{"compound": "ordered Hf1.5Ti0.5CN", "space_group": "P4mm, no. 99", "method": "BEEF-vdW", "density of states within about 0.2 eV of the Fermi energy [states/eV per atom]": 0.251}
{"compound": "Ti3VC2N2", "space_group": "P4mm, no. 99", "method": "PBEsol", "atomic volume [Å³ per atom]": 9.3}
{"compound": "Nb3Rh", "space_group": "Fm-3m, no. 225", "method": "PET-OMat-S (machine-learned potential)", "frequency of the lowest Γ-point optical mode (negative values denote imaginary frequencies) [cm-1]": 165.4}
{"compound": "Ca2VO3", "space_group": "C2/m, no. 12", "method": "PBEsol", "ΘD (elastic) [K]": 682.1}
{"compound": "Pb7S5Se2", "space_group": "R-3m", "method": "PET-OMAD-S (machine-learned potential)", "GH [GPa]": 24.45, "aggregate Young's modulus Y (VRH) [GPa]": 63.39, "elastic stiffness coefficient c11 [GPa]": 83.96, "elastic stiffness coefficient c12 [GPa]": 28.22, "elastic stiffness coefficient c13 [GPa]": 43.67, "elastic stiffness coefficient c33 [GPa]": 67.48}
{"compound": "MgY2Rh", "space_group": "P4/mmm, no. 123", "method": "r2SCAN", "formation enthalpy [eV per atom]": -0.50}
{"compound": "ordered In0.5Ga0.5As0.25Sb0.75", "space_group": "P-4m2, no. 115", "method": "HSE06", "bulk modulus K [GPa]": 51}
{"compound": "ordered In0.6Al0.4P0.8As0.2", "space_group": "R3m, no. 160", "method": "HSE06", "calculated band-gap energy [eV]": 1.90}
{"compound": "TiMoS2Se2", "space_group": "P-6m2, no. 187", "method": "PBEsol", "remark": "doubtful: it includes the strain energy of another functional's geometry", "formation enthalpy [eV per atom]": -0.96}
{"compound": "Ca3AsBrCl2", "space_group": "P4/mmm", "method": "r2SCAN", "hole effective mass (harmonic mean over directions) [m_0]": 0.435}
{"compound": "ordered AuIn0.2Al0.8", "space_group": "P4/mmm, no. 123", "method": "PBEsol", "density of states within about 0.2 eV of the Fermi energy [states/eV per atom]": 0.341}
{"compound": "ordered BeHg0.5Zn0.5Te2", "space_group": "P3m1, no. 156", "method": "HSE06", "calculated band-gap energy [eV]": 1.53}